First-principles data

Calculations on an In vacancy in monoclinic ZnGaInO4 [P2/m, monoclinic] (-2 charge state, spin state 1/2, on the indium site having 6 bonds to oxygen averaging 2.19 Å, symmetry close to Cs, gallium and zinc arranged in rows) with HSE06 yield a N↑ − N↓ summed over all Ga atoms of 0.00 electrons, a N↑ − N↓ summed over all In atoms of -0.01 electrons, a N↑ − N↓ summed over all O atoms of 1.00 electrons and a N↑ − N↓ summed over all Zn atoms of 0.01 electrons.